Calculated properties

Q: What does r2SCAN+rVV10 give for NbCl5/(2×2)-O/Ru(0001) with a quarter monolayer of hcp-site O (molecularly adsorbed at 0.99 per nm²)?
A: The shortest bond from adsorbate Cl to surface Ru is 2.46 Å, the shortest bond from adsorbate Nb to surface O is 2.04 Å and the largest change in Nb-Cl bond length on adsorption is 0.393 Å.